Computed values

At the LAK on r2SCAN geometries level, an In atom (neighbours O at 2.12, 2.15, 2.18, 2.21, 2.28 and 2.28 Å; nearest metal Zn at 3.05 Å; 5.17 Å from the defect) at an O vacancy (charge +1; the missing O was bonded to 2 In and 1 Ga; nearest metals In at 1.1 Å, In at 2.4 Å, Ga at 2.9 Å, Ga at 3.3 Å and Zn at 3.7 Å) in amorphous InGaZnO4 generated with a cooling rate of 270 K/ps (remark: not checked against measurements; a learned potential made the glass; the structure isn't a minimum in HSE06; the isotropic part lacks core polarization; this form is never the stable one in HSE06) shows an isotropic ¹¹⁵In hyperfine coupling of 31.7 MHz, a principal ¹¹⁵In hyperfine value (smallest in size) of 30.6 MHz, a principal ¹¹⁵In hyperfine value (middle in size) of 30.8 MHz and a principal ¹¹⁵In hyperfine value (largest in size) of 33.8 MHz.